{"formula": "In-As bond oxidation in an aqueous medium with Br₂ as the oxidizing agent (InAs represented by an In(OH)₂(H₂O)-AsH₂ cluster)", "case": "3 extra explicit H2O, [etchant] = 1 M, multistep oxidation pathway", "xc": "LC-ωPBE-D3(BJ)/SMD//B3LYP-D4", "remark": "this method missed its lab check; no saddle was found, so a constrained structure stands in for it; includes the metal's uptake of water; the metal may hold too few waters", "G_rel(TS1), separated-reactant reference, As–Br formation and Br–Br cleavage, 25 °C [kJ/mol]": 2.3}
{"formula": "4H-silicon carbide", "sg": "No. 186", "case": "Be–Sc complex (BeSi–ScSi), 4H, charge state -2, S = 1/2, hexagonal and quasi-cubic Si sites, approximately Cs symmetry", "xc": "DD-PBE0 on HSE06 geometries", "summed spin population Σρ(Be) [electrons]": 0.01, "summed spin population Σρ(C) [electrons]": 0.84, "summed spin population Σρ(Sc) [electrons]": 0.10, "summed spin population Σρ(Si) [electrons]": 0.04}
{"formula": "Mg diffusion along the coincidence interface of Cu(111) with β-Si₃N₄(0001)", "case": "periodic interface cell with 9:1 surface cells, 0° between the lattices, Si₃N₄ strain -0.3% × -0.3%", "xc": "RPBE", "remark": "the same calculation in r2SCAN missed its lab check; an idealized interface", "ΔE_sub of Mg relative to the most stable Mg state there [eV]": 0.00, "ΔE(Mg_Cu–V_Cu) vs. the lowest-energy Mg configuration there [eV]": 0.31}
{"formula": "wurtzite zinc(II) oxide", "sg": "No. 186", "case": "Li–Li complex (LiZn–LiZn), charge -1, spin 1/2, about C1 symmetry, nucleus: O with 3 Zn at 1.93 to 1.94 Å and 1 Li at 1.95 Å, 3.0 Å from the atom with the most spin", "xc": "r2SCAN on HSE06 geometries", "CQ(¹⁷O) [MHz]": 2.29, "integrated spin magnetization in the atom's Voronoi volume [electrons]": 0.056}
{"formula": "amorphous gallium-zinc oxide (1:1 Ga:Zn)", "case": "Zn atom (bonded to 4 O; 2.11 Å from the defect) at an O vacancy (charge +2; the missing O was bonded to 2 Ga and 1 Zn; nearest metals Ga at 2.0 Å, Ga at 2.1 Å, Zn at 2.1 Å, Ga at 2.2 Å and Ga at 3.2 Å)", "xc": "HSE06 on r2SCAN geometries", "remark": "such values missed their lab check; a learned potential made the glass; includes a lasting rearrangement of the glass", "C_Q (e²qQ/h) of ⁶⁷Zn [MHz]": -28.8}
{"formula": "hydroxylated (101) face of α-cristobalite SiO₂ with 4.9 OH nm⁻² present as single silanols", "case": "loss peak (mostly the bend of OH bonded to Hf and Si) in the infrared difference spectrum (after less before, reacting groups only, field normal to the surface, 20 cm-1 line width) of the step O-HfCl3* + Me2NNH2 → O-HfCl2(NHNMe2)* + HCl (earlier: HfCl4 binds at O-H and loses Cl as HCl), cell covering 1.6 square nanometres", "xc": "r2SCAN+rVV10", "remark": "such values missed their lab check in r2SCAN+rVV10; the product may have lower forms", "harm. freq. [1/cm]": 1136}
{"formula": "HfO₂(001) (monoclinic, clean surface)", "case": "surface O atom (bonded to Hf, and to C of the adsorbate; 0.2 Å above the adsorbate-free surface's top heavy atom) beside intact adsorbed hexafluoroacetylacetone (enol), 0.95 nm⁻² coverage", "xc": "HSE06 ΔSCF on r2SCAN+rVV10 geometries", "remark": "its lab check passed, but had no case like this; the surface is metastable, as it has a lower form; at best metastable, as a reacted form is lower; a bond of the surface opens", "O 1s BE (vs. E_vac of the adsorbate-free surface, one-point calibration to experiment) [eV]": 537.03, "XPS chemical shift of O 1s from the substrate component [eV]": 0.99}
{"formula": "amorphous indium-zinc oxide (1:2 In:Zn)", "case": "O atom (bonded to 4 Zn; 2.72 Å from the defect) at interstitial H (charge -1; as H on metal; nearest metals Zn at 1.7 Å, Zn at 1.7 Å, Zn at 2.6 Å, Zn at 2.7 Å and Zn at 2.9 Å)", "xc": "r2SCAN", "remark": "such values missed their lab check; a learned potential made the glass; usually not the lowest form at this charge; includes a lasting rearrangement of the glass", "¹⁷O NMR quadrupolar coupling parameter C_Q [MHz]": 2.75, "quadrupolar asymmetry parameter ηQ": 0.08}
{"formula": "amorphous Ga-Zn oxide (Ga:Zn = 5:1)", "case": "O atom (bonded to 3 Ga; 3.33 Å from the defect) at interstitial H (charge -1; as a hydroxyl; nearest metals Ga at 2.5 Å, Zn at 2.6 Å, Ga at 2.7 Å, Zn at 2.8 Å and Ga at 3.0 Å)", "xc": "r2SCAN", "remark": "not checked against measurements; a learned potential made the glass; metals trap two of the electrons; without the cell's charged background, about 0.2 eV higher per unit of positive charge; with the core hole its sign may differ", "O 1s binding energy shift in the initial-state approximation, relative to the O mean in the pristine film [eV]": -0.23, "initial-state O 1s core-level binding energy shift relative to the same atom in the defect-free structure [eV]": 0.35}
{"formula": "RuO4 adsorbed on bare CoSi2(111), ending in a Si-Co-Si trilayer", "case": "coverage 0.91 per nm², intact", "xc": "r2SCAN+rVV10", "remark": "partly dissociated, with a bond stretched by over 18%; at best metastable, as a reacted form is lower in r2SCAN+rVV10; a bond of the surface opens", "surface distortion energy [eV]": 1.90, "adsorbate distortion energy [eV]": 9.06, "interaction energy between the deformed adsorbate and the deformed surface [eV]": -18.06, "dispersion component of the adsorption energy from the nonlocal correlation functional [eV]": -0.44, "change in zero-point vibrational energy on adsorption [eV]": 0.02, "top harmonic vibrational wavenumber of the adsorbate [1/cm]": 903}
{"formula": "AlH2(N(CH3)2) adsorbed on Al-terminated NiAl(100)", "xc": "detailed balance with unit sticking on r2SCAN+rVV10//rev-vdW-DF2", "remark": "the same calculation in rev-vdW-DF2 missed its lab check on binding energies", "log10(k_des/s⁻¹) at 200 °C": -17.2, "log10(k_des/s⁻¹) at 300 °C": -10.9, "log10(k_des/s⁻¹) at 400 °C": -6.6}
{"formula": "w-aluminum nitride", "case": "Zr–Zr complex (ZrAl–ZrAl), charge +1, spin 1/2, about Cs symmetry, nucleus: N with 3 Al at 1.87 to 1.89 Å and 1 Zr at 2.09 Å, 2.09 Å from the atom with the most spin, mean of 2 alike", "xc": "r2SCAN on HSE06 geometries", "¹⁴N nuclear quadrupole coupling constant [MHz]": -0.96, "integrated spin magnetization in the atom's Voronoi volume [electrons]": 0.038}